formula	space group	functional	atomic volume [Å^3/atom]
In2 O1 Sr6	Fm-3m, #225	DFT-r2SCAN	33.6
La4 O8 S4 Ti3	C2, #5	DFT-HSE06	16.0